Computed values

## Sb2Ti2V2O11 (space group C2/m)
PBE+U results
largest local spin magnetic moment μ_spin: 1.140 μB

## cubic Li2NdIn (space group Fm-3m, #225)
PBEsol results
remark: not the ground state
largest local spin magnetic moment μ_spin: 3.373 μB